Computed values

We ran r2SCAN with a full core hole on an O atom (neighbours Ga at 1.88 Å (which has 5 O), In at 2.16 Å (5 O), In at 2.20 Å (5 O), Ga at 2.20 Å (5 O); 1.39 Å from the defect) at an O vacancy (charge 0; the missing O was bonded to 2 In and 2 Ga; nearest metals In at 1.8 Å, Ga at 2.1 Å, Ga at 2.1 Å, In at 2.6 Å and Ga at 3.3 Å) in amorphous In-Ga oxide (In:Ga = 1:2) (1 eV broadening, energy scale calibrated to ZnO's measured peak) (remark: not checked against measurements; a learned potential made the glass) and found that its peak cross-section of the O K-edge absorption (1st of 4 peaks) is 1.23 Mb, its peak cross-section of the O K-edge absorption (2nd of 4 peaks) is 1.08 Mb, its peak cross-section of the O K-edge absorption (3rd of 4 peaks) is 0.60 Mb and its peak cross-section of the O K-edge absorption (4th of 4 peaks) is 0.46 Mb.

When an O atom (of a hydroxyl; neighbours Ga at 2.08 Å (which has 5 O), In at 2.23 Å (6 O), In at 2.33 Å (5 O); H at 0.973 Å; 0.97 Å from the defect) at interstitial H (charge +1; as a hydroxyl; nearest metals Ga at 2.5 Å, In at 2.7 Å, Ga at 2.8 Å, Zn at 2.8 Å and In at 2.9 Å) in amorphous InGaZnO_x (In/Ga/Zn molar ratio 2/2/1) (1 eV broadening, energy scale calibrated to ZnO's measured peak) is calculated with r2SCAN with a full core hole (remark: not checked against measurements; a learned potential made the glass), the peak cross-section of the O K-edge absorption (1st of 3 peaks) is 1.56 Mb, the peak cross-section of the O K-edge absorption (2nd of 3 peaks) is 0.82 Mb and the peak cross-section of the O K-edge absorption (3rd of 3 peaks) is 0.88 Mb.

When an O atom (neighbours Ga at 1.78 Å (which has 4 O), Ga at 1.87 Å (5 O), Ga at 2.09 Å (6 O)) in amorphous Ga-Zn oxide (Ga:Zn = 5:1) (defect-free, quenched sample 7, 1 eV broadening, energy scale calibrated to ZnO's measured peak) is calculated with r2SCAN with a full core hole (remark: not checked against measurements; a learned potential made the glass), the peak cross-section of the O K-edge absorption (1st of 3 peaks) is 1.06 Mb, the peak cross-section of the O K-edge absorption (2nd of 3 peaks) is 0.75 Mb and the peak cross-section of the O K-edge absorption (3rd of 3 peaks) is 0.77 Mb.

We ran r2SCAN with a full core hole on an O atom (of a hydroxyl; neighbours Ga at 2.19 Å (which has 6 O), In at 2.25 Å (5 O), In at 2.31 Å (6 O); H at 0.971 Å; 0.97 Å from the defect) at interstitial H (charge +1; as a hydroxyl; nearest metals Ga at 2.5 Å, In at 2.6 Å, Ga at 2.6 Å, In at 2.6 Å and Ga at 2.7 Å) in In-Ga-O in the amorphous phase (In:Ga at. ratio 1:5) (1 eV broadening, energy scale calibrated to ZnO's measured peak) (remark: not checked against measurements; a learned potential made the glass) and found that its peak cross-section of the O K-edge absorption (1st of 4 peaks) is 1.41 Mb, its peak cross-section of the O K-edge absorption (2nd of 4 peaks) is 0.90 Mb, its peak cross-section of the O K-edge absorption (3rd of 4 peaks) is 0.63 Mb and its peak cross-section of the O K-edge absorption (4th of 4 peaks) is 0.36 Mb.

We ran r2SCAN with a full core hole on an O atom (neighbours Ga at 2.01 Å (which has 4 O), Zn at 2.05 Å (4 O), Zn at 2.06 Å (4 O), In at 2.23 Å (6 O); 2.28 Å from the defect) at an O vacancy (charge +2; the missing O was bonded to 2 Ga and 2 Zn; nearest metals Ga at 1.7 Å, Zn at 2.1 Å, Ga at 2.5 Å, Zn at 2.7 Å and Ga at 3.1 Å) in amorphous InGaZnO4 with a low mass density of 4.75 g cm⁻³ (1 eV broadening, energy scale calibrated to ZnO's measured peak) (remark: not checked against measurements; a learned potential made the glass; includes a lasting rearrangement of the glass) and found that its peak cross-section of the O K-edge absorption (1st of 2 peaks) is 1.17 Mb and its peak cross-section of the O K-edge absorption (2nd of 2 peaks) is 0.93 Mb.

When an O atom (neighbours Ga at 1.80 Å (which has 4 O), Ga at 1.85 Å (4 O), In at 2.24 Å (6 O); 1.92 Å from the defect) at an O vacancy (charge +2; the missing O was bonded to 3 Ga; nearest metals Ga at 2.2 Å, Ga at 2.5 Å, Ga at 2.6 Å, Ga at 2.8 Å and Ga at 3.1 Å) in In-Ga-O in the amorphous phase (In:Ga at. ratio 2:1) (1 eV broadening, energy scale calibrated to ZnO's measured peak) is calculated with LAK with a full core hole on r2SCAN geometries (remark: not checked against measurements; a learned potential made the glass; the structure isn't a minimum in HSE06), the peak cross-section of the O K-edge absorption (1st of 4 peaks) is 1.15 Mb, the peak cross-section of the O K-edge absorption (2nd of 4 peaks) is 0.69 Mb, the peak cross-section of the O K-edge absorption (3rd of 4 peaks) is 0.45 Mb and the peak cross-section of the O K-edge absorption (4th of 4 peaks) is 0.45 Mb.

We ran r2SCAN with a full core hole on an O atom (neighbours Zn at 2.02 Å (which has 5 O), Zn at 2.06 Å (4 O), In at 2.38 Å (6 O), In at 2.41 Å (6 O), In at 2.42 Å (6 O)) in In-Zn-O in the amorphous phase (In:Zn at. ratio 1:2) (defect-free, quenched sample 4, 1 eV broadening, energy scale calibrated to ZnO's measured peak) (remark: not checked against measurements; a learned potential made the glass) and found that its peak cross-section of the O K-edge absorption (1st of 2 peaks) is 1.21 Mb and its peak cross-section of the O K-edge absorption (2nd of 2 peaks) is 0.76 Mb.

We ran r2SCAN with a full core hole on an O atom (neighbours Zn at 1.95 Å (which has 4 O), In at 2.11 Å (6 O), In at 2.13 Å (5 O)) in amorphous InGaZnO_x (In/Ga/Zn molar ratio 1/3/6) (defect-free, quenched sample 7, 1 eV broadening, energy scale calibrated to ZnO's measured peak) (remark: not checked against measurements; a learned potential made the glass) and found that its peak cross-section of the O K-edge absorption (1st of 3 peaks) is 0.75 Mb, its peak cross-section of the O K-edge absorption (2nd of 3 peaks) is 0.91 Mb and its peak cross-section of the O K-edge absorption (3rd of 3 peaks) is 0.40 Mb.

When an O atom (neighbours Ga at 1.83 Å (which has 4 O), Ga at 1.84 Å (4 O), Zn at 1.95 Å (4 O), Zn at 2.33 Å (5 O)) in Ga-Zn-O in the amorphous phase (Ga:Zn at. ratio 1:1) (defect-free, quenched sample 6, 1 eV broadening, energy scale calibrated to ZnO's measured peak) is calculated with r2SCAN with a full core hole (remark: not checked against measurements; a learned potential made the glass), the peak cross-section of the O K-edge absorption (1st of 3 peaks) is 0.98 Mb, the peak cross-section of the O K-edge absorption (2nd of 3 peaks) is 1.09 Mb and the peak cross-section of the O K-edge absorption (3rd of 3 peaks) is 0.62 Mb.

We ran r2SCAN with a full core hole on an O atom (neighbours Ga at 1.84 Å (which has 4 O), Ga at 1.84 Å (4 O), Zn at 2.05 Å (4 O); 2.13 Å from the defect) at an O vacancy (charge +2; the missing O was bonded to 1 Ga and 2 Zn; nearest metals Ga at 1.9 Å, Zn at 2.9 Å, Ga at 2.9 Å, Zn at 3.0 Å and Zn at 3.1 Å) in Ga-Zn-O in the amorphous phase (Ga:Zn at. ratio 2:1) (1 eV broadening, energy scale calibrated to ZnO's measured peak) (remark: not checked against measurements; a learned potential made the glass) and found that its peak cross-section of the O K-edge absorption (1st of 4 peaks) is 1.11 Mb, its peak cross-section of the O K-edge absorption (2nd of 4 peaks) is 1.06 Mb, its peak cross-section of the O K-edge absorption (3rd of 4 peaks) is 0.61 Mb and its peak cross-section of the O K-edge absorption (4th of 4 peaks) is 0.39 Mb.

When an O atom (neighbours Zn at 1.96 Å (which has 4 O), In at 2.02 Å (5 O), In at 2.08 Å (5 O)) in amorphous InGaZnO_x (In/Ga/Zn molar ratio 4/2/3) (defect-free, quenched sample 5, 1 eV broadening, energy scale calibrated to ZnO's measured peak) is calculated with r2SCAN with a full core hole (remark: not checked against measurements; a learned potential made the glass), the peak cross-section of the O K-edge absorption (1st of 4 peaks) is 0.76 Mb, the peak cross-section of the O K-edge absorption (2nd of 4 peaks) is 0.58 Mb, the peak cross-section of the O K-edge absorption (3rd of 4 peaks) is 0.79 Mb and the peak cross-section of the O K-edge absorption (4th of 4 peaks) is 0.60 Mb.

We ran r2SCAN with half a core hole on an O atom (neighbours In at 2.06 Å (which has 5 O), In at 2.12 Å (6 O), In at 2.17 Å (7 O)) in amorphous InGaZnO_x (In/Ga/Zn molar ratio 3/1/1) (defect-free, quenched sample 7, 1 eV broadening, energy scale calibrated to ZnO's measured peak) (remark: not checked against measurements; a learned potential made the glass) and found that its peak cross-section of the O K-edge absorption (1st of 2 peaks) is 1.34 Mb and its peak cross-section of the O K-edge absorption (2nd of 2 peaks) is 0.80 Mb.

We ran LAK with a full core hole on r2SCAN geometries on an O atom (neighbours Ga at 1.85 Å (which has 4 O), Zn at 2.02 Å (4 O), Ga at 2.15 Å (6 O), In at 2.17 Å (5 O); 3.77 Å from the defect) at an O vacancy (charge +2; the missing O was bonded to 1 In, 2 Ga and 1 Zn; nearest metals In at 2.0 Å, Ga at 2.0 Å, Zn at 2.2 Å, Ga at 2.4 Å and Ga at 3.4 Å) in amorphous InGaZnO_x (In/Ga/Zn molar ratio 2/3/1) (1 eV broadening, energy scale calibrated to ZnO's measured peak) (remark: not checked against measurements; a learned potential made the glass; includes a lasting rearrangement of the glass) and found that its peak cross-section of the O K-edge absorption (1st of 2 peaks) is 1.40 Mb and its peak cross-section of the O K-edge absorption (2nd of 2 peaks) is 0.46 Mb.

We ran r2SCAN with half a core hole on an O atom (of a hydroxyl; neighbours In at 2.16 Å (which has 6 O), In at 2.23 Å (5 O), In at 2.51 Å (6 O); H at 0.988 Å; 0.99 Å from the defect) at interstitial H (charge +1; as a hydroxyl; nearest metals Ga at 2.6 Å, In at 2.6 Å, In at 2.8 Å, In at 3.0 Å and In at 3.3 Å) in amorphous InGaZnO_x (In/Ga/Zn molar ratio 4/1/1) (1 eV broadening, energy scale calibrated to ZnO's measured peak) (remark: not checked against measurements; a learned potential made the glass; the structure isn't a minimum in HSE06; includes a lasting rearrangement of the glass) and found that its peak cross-section of the O K-edge absorption (1st of 2 peaks) is 0.78 Mb and its peak cross-section of the O K-edge absorption (2nd of 2 peaks) is 1.63 Mb.

We ran LAK with a full core hole on r2SCAN geometries on an O atom (neighbours Ga at 1.81 Å (which has 4 O), In at 2.09 Å (5 O), In at 2.13 Å (6 O)) in In-Ga-O in the amorphous phase (In:Ga at. ratio 3:1) (defect-free, quenched sample 5, 1 eV broadening, energy scale calibrated to ZnO's measured peak) (remark: not checked against measurements; a learned potential made the glass) and found that its peak cross-section of the O K-edge absorption (1st of 3 peaks) is 0.89 Mb, its peak cross-section of the O K-edge absorption (2nd of 3 peaks) is 1.01 Mb and its peak cross-section of the O K-edge absorption (3rd of 3 peaks) is 0.53 Mb.

When an O atom (neighbours Zn at 1.94 Å (which has 5 O), Zn at 1.98 Å (5 O), Zn at 2.01 Å (4 O), In at 2.26 Å (6 O)) in In-Zn-O in the amorphous phase (In:Zn at. ratio 1:5) (defect-free, quenched sample 2, 1 eV broadening, energy scale calibrated to ZnO's measured peak) is calculated with r2SCAN with half a core hole (remark: not checked against measurements; a learned potential made the glass), the peak cross-section of the O K-edge absorption (1st of 2 peaks) is 0.85 Mb and the peak cross-section of the O K-edge absorption (2nd of 2 peaks) is 1.08 Mb.

When an O atom (neighbours Ga at 1.87 Å (which has 4 O), Zn at 2.00 Å (4 O), Zn at 2.07 Å (4 O), Zn at 2.15 Å (4 O); 3.15 Å from the defect) at an O vacancy (charge +2; the missing O was bonded to 1 In, 1 Ga and 2 Zn; nearest metals Zn at 2.6 Å, In at 2.6 Å, Ga at 2.7 Å, Zn at 2.8 Å and Ga at 3.2 Å) in amorphous InGaZnO_x (In/Ga/Zn molar ratio 1/1/4) (1 eV broadening, energy scale calibrated to ZnO's measured peak) is calculated with LAK with a full core hole on r2SCAN geometries (remark: not checked against measurements; a learned potential made the glass), the peak cross-section of the O K-edge absorption (1st of 3 peaks) is 1.21 Mb, the peak cross-section of the O K-edge absorption (2nd of 3 peaks) is 0.95 Mb and the peak cross-section of the O K-edge absorption (3rd of 3 peaks) is 0.42 Mb.

When an O atom (neighbours Ga at 1.81 Å (which has 4 O), Zn at 2.06 Å (5 O), In at 2.23 Å (6 O), In at 2.31 Å (6 O); 2.72 Å from the defect) at an O vacancy (charge +2; the missing O was bonded to 1 In, 2 Ga and 1 Zn; nearest metals Zn at 2.4 Å, Ga at 2.5 Å, In at 2.8 Å, Ga at 2.9 Å and Ga at 3.5 Å) in amorphous In-Ga-Zn oxide (In:Ga:Zn = 3:2:1) (1 eV broadening, energy scale calibrated to ZnO's measured peak) is calculated with r2SCAN with half a core hole (remark: not checked against measurements; a learned potential made the glass), the peak cross-section of the O K-edge absorption (1st of 3 peaks) is 1.19 Mb, the peak cross-section of the O K-edge absorption (2nd of 3 peaks) is 1.00 Mb and the peak cross-section of the O K-edge absorption (3rd of 3 peaks) is 0.76 Mb.

When an O atom (neighbours Zn at 2.09 Å (which has 4 O), In at 2.11 Å (5 O), Zn at 2.15 Å (5 O), In at 2.17 Å (6 O)) in amorphous In-Zn oxide (In:Zn = 5:1) (defect-free, quenched sample 3, 1 eV broadening, energy scale calibrated to ZnO's measured peak) is calculated with r2SCAN with half a core hole (remark: not checked against measurements; a learned potential made the glass), the peak cross-section of the O K-edge absorption (1st of 3 peaks) is 0.96 Mb, the peak cross-section of the O K-edge absorption (2nd of 3 peaks) is 1.23 Mb and the peak cross-section of the O K-edge absorption (3rd of 3 peaks) is 0.75 Mb.

We ran r2SCAN with a full core hole on an O atom (of a hydroxyl; neighbours Ga at 1.87 Å (which has 4 O), Ga at 1.98 Å (5 O); H at 0.967 Å; 0.97 Å from the defect) at interstitial H (charge +1; as a hydroxyl; nearest metals Ga at 2.4 Å, Ga at 2.4 Å, Ga at 2.8 Å, Ga at 3.0 Å and Ga at 3.3 Å) in am-Ga2O3 (1 eV broadening, energy scale calibrated to ZnO's measured peak) (remark: not checked against measurements; a learned potential made the glass) and found that its peak cross-section of the O K-edge absorption (1st of 3 peaks) is 1.55 Mb, its peak cross-section of the O K-edge absorption (2nd of 3 peaks) is 0.97 Mb and its peak cross-section of the O K-edge absorption (3rd of 3 peaks) is 0.76 Mb.

When an O atom (neighbours Zn at 2.00 Å (which has 4 O), Zn at 2.02 Å (4 O), Zn at 2.07 Å (4 O), In at 2.12 Å (4 O); 2.32 Å from the defect) at an O vacancy (charge +2; the missing O was bonded to 2 In and 1 Zn; nearest metals Zn at 2.1 Å, In at 2.4 Å, In at 2.8 Å, Zn at 3.1 Å and Zn at 3.1 Å) in amorphous InGaZnO_x (In/Ga/Zn molar ratio 2/1/3) (1 eV broadening, energy scale calibrated to ZnO's measured peak) is calculated with LAK with a full core hole on r2SCAN geometries (remark: not checked against measurements; a learned potential made the glass; includes a lasting rearrangement of the glass), the peak cross-section of the O K-edge absorption (1st of 3 peaks) is 1.10 Mb, the peak cross-section of the O K-edge absorption (2nd of 3 peaks) is 0.92 Mb and the peak cross-section of the O K-edge absorption (3rd of 3 peaks) is 0.33 Mb.

We ran r2SCAN with half a core hole on an O atom (neighbours Ga at 1.79 Å (which has 4 O), In at 2.11 Å (5 O), In at 2.12 Å (6 O)) in In-Ga-O in the amorphous phase (In:Ga at. ratio 1:1) (defect-free, quenched sample 5, 1 eV broadening, energy scale calibrated to ZnO's measured peak) (remark: not checked against measurements; a learned potential made the glass) and found that its peak cross-section of the O K-edge absorption (1st of 4 peaks) is 1.15 Mb, its peak cross-section of the O K-edge absorption (2nd of 4 peaks) is 0.80 Mb, its peak cross-section of the O K-edge absorption (3rd of 4 peaks) is 0.85 Mb and its peak cross-section of the O K-edge absorption (4th of 4 peaks) is 0.72 Mb.

When an O atom (neighbours Ga at 1.83 Å (which has 4 O), Zn at 1.92 Å (4 O), Zn at 2.03 Å (4 O), Zn at 2.14 Å (3 O); 2.46 Å from the defect) at an O vacancy (charge 0; the missing O was bonded to 1 Ga and 2 Zn; nearest metals Zn at 1.6 Å, Zn at 1.6 Å, Ga at 2.4 Å, Zn at 2.7 Å and Zn at 2.8 Å) in amorphous Ga-Zn oxide (Ga:Zn = 1:5) (1 eV broadening, energy scale calibrated to ZnO's measured peak) is calculated with LAK with a full core hole on r2SCAN geometries (remark: not checked against measurements; a learned potential made the glass), the peak cross-section of the O K-edge absorption (the only peak) is 1.16 Mb.

We ran LAK with a full core hole on r2SCAN geometries on an O atom (neighbours In at 2.09 Å (which has 6 O), Zn at 2.15 Å (5 O), In at 2.21 Å (6 O), In at 2.29 Å (6 O)) in amorphous In-Ga-Zn oxide (In:Ga:Zn = 3:1:2) (defect-free, quenched sample 7, 1 eV broadening, energy scale calibrated to ZnO's measured peak) (remark: not checked against measurements; a learned potential made the glass) and found that its peak cross-section of the O K-edge absorption (1st of 2 peaks) is 1.00 Mb and its peak cross-section of the O K-edge absorption (2nd of 2 peaks) is 0.80 Mb.